Calculated properties

| compound | space group | method | c13 [GPa] | c33 [GPa] | c44 [GPa] | VRH Poisson's ratio | speed of sound (longitudinal, polycrystalline) [km/s] | polycrystalline shear wave velocity [km/s] |
|---|---|---|---|---|---|---|---|---|
| Bi2CaO6Zr | R-3, No. 148 | SG4 | 39.51 | 128.5 | 46.03 | 0.260 | 4.580 | 2.609 |
| Cd4O3S | P63mc, No. 186 | PBEsol | 79.33 | 115.9 | 15.03 | 0.420 | 4.250 | 1.574 |